ωB97X-D3(BJ) gives gaseous Os(OH)⁺ (quintet, cation of: hydroxoosmium) an Os–O distance of 1.809 Å.